sodalite-type Al₆Ca₄O₁₃, Fe-on-Al substitution (FeAl), sublattice concentration 1/12 by PBEsol+DMFT -> maximum long-time d-shell magnetic moment in the paramagnetic phase 4.679 μ_B, highest instantaneous on-site magnetic moment of the d electrons 4.708 μ_B
Cl₂Lu₂Pb in R3̄m by rVV10 -> elastic stiffness constant C33 34.46 GPa, elastic stiffness constant C44 13.86 GPa, Poisson's ratio (Voigt–Reuss–Hill average) 0.287